Simulation summary

crystal & space group & system & method & lattice thermal conductivity (a) [W/(m K)] & lattice thermal conductivity (b) [W/(m K)] & lattice thermal conductivity (c) [W/(m K)] \\
\hline
Gd$_2$GeI$_2$ & P$\bar{3}$m1 & evaluated at temperature T = 600 K & r2SCAN+rVV10 & 3.4 & 3.4 & 0.43 \\